First-principles data

CuZrHf(100) surface (I4mm), d_slab = 7.9 Å by PBE (remark: doubtful: it includes the strain energy of another functional's geometry) → specific surface energy 2.14 J/m2
Cu3AgPt(11-20) surface (R3m), d_slab = 5.5 Å by PBE → density of states within about 0.2 eV of the Fermi energy 0.437 states/eV per atom